Computed values

NH2 on clean monoclinic ZrO2(001), molecularly adsorbed at 0.93 per nm² | r2SCAN+rVV10 (remark: the surface is metastable, as it has a lower form) | shortest N(adsorbate)-Zr(surface) bond length: 2.37 angstrom | maximum change in N–H bond length upon adsorption: -0.011 angstrom